DFT results

We ran DFT (LDA) on magnesium dioxide (MgO2) [Cmcm] and found that its formation energy is -1.84 eV per atom. Experimentally, MgO2 (Pa-3) has a formation enthalpy of -148.9 kcal/mol (298 K).